Task: estimate the r2SCAN-D4//ωB97X-D3(BJ) result for the gas-phase oxygen atom transfer reaction Mo(CH2CHCHCH2)2 + N2O → MoO(CH2CHCHCH2)2 + N2 (remark: the same calculation in ωB97M-V missed its lab check on activation energies; a far lower saddle may exist).
Answer: enthalpy of the singlet transition state relative to the separated reactants at 298 K -52.1 kJ/mol

Q: What does ωB97M-V//ωB97X-D3(BJ) give for the gas-phase abstraction Rh(Me-amd)(CO)2 + NH2 → Rh(CH3NC(CH2)NCH3)(CO)2 + NH3 (Me-amd: N,N'-dimethylacetamidinate) (remark: this method missed its lab check on activation energies)?
A: The doublet TS enthalpy relative to isolated reactants (T = 298 K) is 28.5 kJ/mol.

Task: estimate the PW6B95-D3(BJ)//ωB97X-D3(BJ) result for the gas-phase abstraction NbH3Cp2 + CH3 → NbH2Cp2 + CH4 (remark: the same calculation in ωB97M-V missed its lab check on activation energies).
Answer: doublet TS enthalpy relative to isolated reactants (T = 298 K) -0.4 kJ/mol

Task: estimate the PBE0-D3(BJ)//ωB97X-D3(BJ) result for the gas-phase protolysis Rh(EtCp)(cod) + CH3OH → Rh(CH3O)(cod) + EtCpH (EtCpH: 1-ethylcyclopentadiene, cod: 1,5-cyclooctadiene) (remark: the same calculation in ωB97M-V missed its lab check on activation energies; the saddle lies below the separated products).
Answer: enthalpy of the singlet transition state relative to the separated reactants at 298 K 99.7 kJ/mol

Q: What does ωB97M-V//ωB97X-D3(BJ) give for the metathesis reaction Ti(CH3)Cl3 + SiH2I2 → Ti(CH3)Cl2I + SiH2ClI in the gas phase (remark: not checked against measurements)?
A: The enthalpy of the singlet transition state relative to the separated reactants at 298 K is 95.4 kJ/mol.

Task: estimate the CCSD(T)//ωB97X-D3(BJ) result for gas-phase abstraction from SiH2I2 by GeH3 to form SiH2I and GeH3I (remark: the same calculation in ωB97M-V missed its lab check on activation energies; its basis overbinds saddles with such heavy atoms, so the barrier is probably too low).
Answer: doublet TS enthalpy relative to isolated reactants (T = 298 K) 23.5 kJ/mol

Q: What does PBE0-D3(BJ)//ωB97X-D3(BJ) give for the reaction of InCl3 with Si2Cl6 to form In(SiCl3)Cl2 and SiCl4 in the gas phase (remark: not checked against measurements)?
A: The enthalpy of the singlet transition state relative to the separated reactants at 298 K is 127.1 kJ/mol.

Q: What does CCSD(T)//ωB97X-D3(BJ) give for the gas-phase protolysis Ga(CH3)2(NH2) + NH3 → Ga(CH3)(NH2)2 + CH4 (remark: the same calculation in ωB97M-V missed its lab check on activation energies; its basis overbinds saddles with such heavy atoms, so the barrier is probably too low)?
A: The enthalpy of the singlet transition state relative to the separated reactants at 298 K is 93.4 kJ/mol.

Q: What does CCSD(T)//ωB97X-D3(BJ) (ωB97X-V for some structures) give for the gas-phase reaction MoH2(O)Cl2 + H2 → MoH3(O)Cl + HCl (remark: the same calculation in ωB97M-V missed its lab check on activation energies; its basis overbinds saddles with such heavy atoms, so the barrier is probably too low)?
A: The enthalpy of the singlet transition state relative to the separated reactants at 298 K is 125.8 kJ/mol.

Q: What does CCSD(T)//ωB97X-D3(BJ) give for gas-phase abstraction from SiF4 by SiCl3 to form SiF3 and SiCl3F (remark: the same calculation in ωB97M-V missed its lab check on activation energies)?
A: The doublet TS enthalpy relative to isolated reactants (T = 298 K) is 144.2 kJ/mol.

Task: estimate the ωB97M-V//ωB97X-D3(BJ) result for the gas-phase protolysis NbH3Cp2 + HCOOH → NbH2(HCOO)Cp2 + H2 (remark: this method missed its lab check on activation energies).
Answer: enthalpy of the singlet transition state relative to the separated reactants at 298 K 89.4 kJ/mol

Q: What does PW6B95-D3(BJ)//ωB97X-D3(BJ) give for the gas-phase reaction BBr3 + CH3C(O)OH → BBr2OC(CH3)(O) + HBr (remark: the same calculation in ωB97M-V missed its lab check on activation energies)?
A: The enthalpy of the singlet transition state relative to the separated reactants at 298 K is -22.3 kJ/mol.

Task: estimate the PW6B95-D3(BJ)//ωB97X-D3(BJ) result for the gas-phase reaction Ru(acac)2(CO) + SiH3OH → RuH(OSiH3)(acac)2(CO) (second reactant: a molecular model of a lone silanol, in its smallest model; surface modeled: silica; acac: acetylacetonate) (remark: not checked against measurements).
Answer: enthalpy of the singlet transition state relative to the separated reactants at 298 K 121.4 kJ/mol

Q: What does ωB97M-V//ωB97X-D3(BJ) give for the gas-phase ligand exchange PtCl2(CO)2 + SiF4 → PtClF(CO)2 + SiClF3 (remark: not checked against measurements)?
A: The enthalpy of the singlet transition state relative to the separated reactants at 298 K is 125.3 kJ/mol.

Q: What does ωB97M-V//ωB97X-D3(BJ) give for the gas-phase protolysis Ti(N(CH3)2)2Cl2 + CH3OH → Ti(N(CH3)2)(CH3O)Cl2 + HN(CH3)2 (remark: this method missed its lab check on activation energies)?
A: The enthalpy of the singlet transition state relative to the separated reactants at 298 K is -6.6 kJ/mol.

Task: estimate the r2SCAN-D4//ωB97X-D3(BJ) result for the gas-phase protolysis Pt(CH2CHCH2)2 + CH3C(O)OH → Pt(CH2CHCH2)(CH3C(O)O) + CH3CHCH2 (remark: the same calculation in ωB97M-V missed its lab check on activation energies; part of the path wasn't followed, so the barrier may be higher).
Answer: enthalpy of the singlet transition state relative to the separated reactants at 298 K 27.5 kJ/mol

Q: What does PW6B95-D3(BJ)//ωB97X-D3(BJ) give for the gas-phase oxidative addition IrCl(CO)3 + CH3OH → IrH(CH3O)Cl(CO)3 (remark: the same calculation in ωB97M-V missed its lab check on activation energies)?
A: The enthalpy of the singlet transition state relative to the separated reactants at 298 K is 175.0 kJ/mol.

Q: What does PBE0-D3(BJ)//ωB97X-D3(BJ) give for the gas-phase reaction Hf(CH3)2Cp2 + SiH3OSiOSiH3 → Hf(Si(CH3)(OSiH3)2)(CH3)Cp2 (second reactant: a molecular model of a twofold Si, which is a silylene; surface modeled: silica) (remark: not checked against measurements)?
A: The enthalpy of the singlet transition state relative to the separated reactants at 298 K is -23.4 kJ/mol.

Task: estimate the ωB97M-V//ωB97X-D3(BJ) result for the gas-phase protolysis Pt(CH3)(cod)F + HF → Pt(cod)F2 + CH4 (cod: 1,5-cyclooctadiene) (remark: this method missed its lab check on activation energies).
Answer: enthalpy of the singlet transition state relative to the separated reactants at 298 K 120.2 kJ/mol

Task: estimate the CCSD(T)//ωB97X-D3(BJ) result for the gas-phase reaction TaH2Br3 + H2 → TaH3Br2 + HBr (remark: the same calculation in ωB97M-V missed its lab check on activation energies; the saddle lies below the separated products; its basis overbinds saddles with such heavy atoms, so the barrier is probably too low).
Answer: enthalpy of the singlet transition state relative to the separated reactants at 298 K 130.9 kJ/mol

Q: What does PW6B95-D3(BJ)//ωB97X-D3(BJ) give for the gas-phase oxidative addition Ru(CO)4 + HF → RuHF(CO)4 (remark: the same calculation in ωB97M-V missed its lab check on activation energies)?
A: The enthalpy of the singlet transition state relative to the separated reactants at 298 K is 76.5 kJ/mol.

Task: estimate the r2SCAN-D4//ωB97X-D3(BJ) result for the gas-phase insertion TaH3Cp2 + GeH2 → TaH2(GeH3)Cp2 (remark: the same calculation in ωB97M-V missed its lab check on activation energies).
Answer: enthalpy of the singlet transition state relative to the separated reactants at 298 K -103.1 kJ/mol

Q: What does PW6B95-D3(BJ)//ωB97X-D3(BJ) give for the gas-phase reaction RuCl4 + HCOOH → Ru(HCOO)Cl3 + HCl (remark: the same calculation in ωB97M-V missed its lab check on activation energies; a ground state's spin is unsure)?
A: The ΔH‡ (298 K, triplet path, vs. separated reactants) is 23.8 kJ/mol.

Task: estimate the PW6B95-D3(BJ)//ωB97X-D3(BJ) result for the metathesis reaction MoO2Cl2 + Ga(CH3)3 → MoO2(CH3)Cl + Ga(CH3)2Cl in the gas phase (remark: not checked against measurements).
Answer: enthalpy of the singlet transition state relative to the separated reactants at 298 K -6.6 kJ/mol

Q: What does CCSD(T)//ωB97X-D3(BJ) give for the gas-phase ligand exchange BH(CH3)2 + SiH4 → BH2CH3 + SiH3CH3 (remark: not checked against measurements)?
A: The enthalpy of the singlet transition state relative to the separated reactants at 298 K is 96.3 kJ/mol.

Task: estimate the PW6B95-D3(BJ)//ωB97X-D3(BJ) result for the gas-phase transfer of the ethyl ligand from CpRu(CO)2Et to BCl3, yielding CpRu(CO)2Cl and BCl2CH2CH3 (remark: not checked against measurements).
Answer: enthalpy of the singlet transition state relative to the separated reactants at 298 K 33.6 kJ/mol

Task: estimate the ωB97M-V//ωB97X-D3(BJ) (ωB97X-V for some structures) result for the gas-phase silylation WOF4 + SiHCl3 → WO(SiCl3)F3 + HF (remark: not checked against measurements).
Answer: enthalpy of the singlet transition state relative to the separated reactants at 298 K 209.4 kJ/mol

Q: What does CCSD(T)//ωB97X-D3(BJ) give for the gas-phase ligand exchange Ta(CH3)3Cl2 + GeH4 → TaH(CH3)3Cl + GeH3Cl (remark: not checked against measurements; its basis overbinds saddles with such heavy atoms, so the barrier is probably too low)?
A: The enthalpy of the singlet transition state relative to the separated reactants at 298 K is 129.2 kJ/mol.

Task: estimate the ωB97M-V//ωB97X-D3(BJ) result for the gas-phase reaction WOCl2I2 + HI → WOClI3 + HCl (remark: this method missed its lab check on activation energies).
Answer: enthalpy of the singlet transition state relative to the separated reactants at 298 K 52.9 kJ/mol

Q: What does CCSD(T)//ωB97X-D3(BJ) give for the gas-phase reaction SiF(CH3)3 + HF → SiF2(CH3)2 + CH4 (remark: the same calculation in ωB97M-V missed its lab check on activation energies)?
A: The enthalpy of the singlet transition state relative to the separated reactants at 298 K is 135.2 kJ/mol.

Q: What does ωB97M-V//ωB97X-D3(BJ) give for the gas-phase ligand exchange MoO2I2 + SiCl4 → MoO2ClI + SiCl3I (remark: not checked against measurements)?
A: The enthalpy of the singlet transition state relative to the separated reactants at 298 K is 128.8 kJ/mol.

Task: estimate the CCSD(T)//ωB97X-D3(BJ) result for the gas-phase reaction WH(O)2Cl + H2 → WH2(O)2 + HCl (remark: the same calculation in ωB97M-V missed its lab check on activation energies; the saddle lies below the separated products; its basis overbinds saddles with such heavy atoms, so the barrier is probably too low).
Answer: enthalpy of the singlet transition state relative to the separated reactants at 298 K 134.4 kJ/mol